Calculated properties

- β-Si<sub>3</sub>N<sub>4</sub>(0001) with 6.0 OH/nm² and 6.0 NH/nm², (dimethylamino)trimethylsilane adsorbed, 1.50 nm² surface unit cell, gas-phase pressure of 10 Pa: transition-state theory on HSE06-D3(BJ)//r2SCAN+rVV10 (remark: not checked against measurements; the slab has a lower form) log10 of the equilibrium fractional coverage by the intact molecule, ignoring reactions (250 °C) -4.6
- SiOCH model surface of methylated a-SiO<sub>2</sub> (2.8 Si-CH<sub>3</sub>/nm², 1.4 OH/nm²), (1-ethyl-1,4-cyclohexadiene)(ethylbenzene)ruthenium adsorbed on a full inhibitor layer of butylphosphonic acid (bound by BuPO3H2 + OH* → PC4H10O3* + H2O; 0.7 per nm²), 1.45 nm² surface unit cell, gas-phase pressure of 10 Pa: transition-state theory on HSE06-D3(BJ)//r2SCAN+rVV10 (remark: not checked against measurements; one patch of a glass that a learned potential made; the slab may have a lower form; with estimated vibrations) log10 of the equilibrium fractional coverage by the intact molecule, ignoring reactions (250 °C) -6.1
- clean (110) facet of W, MoCl5 adsorbed on a full inhibitor layer of acetic acid (bound by AcOH → C2H3O2* + ½ H2; 7.4 per nm²), less one molecule per cell,, 1.48 nm² surface unit cell, gas-phase pressure of 10 Pa: transition-state theory on optB88-vdW//r2SCAN+rVV10 (remark: not checked against measurements; each molecule is taken to wait as the bound ion; the adsorbed precursor is ionized, so this holds only at about one per cell; with estimated vibrations) log10 of the equilibrium fractional coverage by the intact molecule, ignoring reactions (400 °C) -0.2
- OH-terminated amorphous Al<sub>2</sub>O<sub>3</sub> (7.2 OH nm⁻²), MoCl5 adsorbed on a full inhibitor layer of ethanethiol (bound by EtSH + OH* → C2H5S* + H2O; 4.5 per nm²), less one molecule per cell,, 1.11 nm² surface unit cell, gas-phase pressure of 10 Pa: transition-state theory on r2SCAN+rVV10 (remark: not checked against measurements; one patch of a glass that a learned potential made; the slab has a lower form; with estimated vibrations) log10 of the equilibrium fractional coverage by the intact molecule, ignoring reactions (400 °C) -3.5
- clean (111) facet of Cu, tetrakis(tert-butoxo)hafnium adsorbed on a full inhibitor layer of pyridine (bound by pyridine → C5H4N* + ½ H2; 4.7 per nm²), 1.48 nm² surface unit cell, gas-phase pressure of 10 Pa: transition-state theory on rev-vdW-DF2//r2SCAN+rVV10 (remark: not checked against measurements; with estimated vibrations) log10 of the equilibrium fractional coverage by the intact molecule, ignoring reactions (250 °C) -10.9
- OH-terminated amorphous HfO<sub>2</sub> (6.7 OH nm⁻²), MoF6 adsorbed, 1.19 nm² surface unit cell, gas-phase pressure of 10 Pa: transition-state theory on rev-vdW-DF2//r2SCAN+rVV10 (remark: not checked against measurements; includes a rearrangement of the surface; one patch of a glass that a learned potential made) log10 of the equilibrium fractional coverage by the intact molecule, ignoring reactions (250 °C) 0.0
- bare Ru(0001), pentakis(dimethylamido)tantalum adsorbed on a full inhibitor layer of aniline (bound by aniline → C6H6N* + ½ H2; 1.9 per nm²), 1.57 nm² cell, gas at 10 Pa: transition-state theory on rev-vdW-DF2//r2SCAN+rVV10 (remark: not checked against measurements; with estimated vibrations) log10 of the equilibrium fractional coverage by the intact molecule, ignoring reactions (250 °C) -7.9
- OH-terminated a-WO<sub>3</sub> (4.1 OH/nm²) as a model for tungsten native oxide, (dimethylamino)trimethylsilane adsorbed, 1.46 nm² surface unit cell, gas-phase pressure of 10 Pa: transition-state theory on rev-vdW-DF2//r2SCAN+rVV10 (remark: not checked against measurements; one patch of a glass that a learned potential made) log10 of the equilibrium fractional coverage by the intact molecule, ignoring reactions (250 °C) -9.8
- bare TiN(100) surface, bis(cyclopentadienyl)ruthenium adsorbed on a full inhibitor layer of acetic acid (bound by AcOH → C2H3O2* + ½ H2; 5.6 per nm²), 1.78 nm² surface unit cell, gas-phase pressure of 10 Pa: transition-state theory on rev-vdW-DF2//r2SCAN+rVV10 (remark: not checked against measurements; with estimated vibrations) log10 of the equilibrium fractional coverage by the intact molecule, ignoring reactions (250 °C) -9.3